Calculated properties

According to r2SCAN, Li2N2Si (space group I4/mmm) (constrained to the Li2CN2 lattice) has a hole mass (harmonic mean over directions) of 1.367 m_e.

At the SG4 level, BaMgRh2N2 (space group P4/mmm) shows a lowest optical phonon at the zone centre (negative if imaginary) of -99.04 cm⁻¹.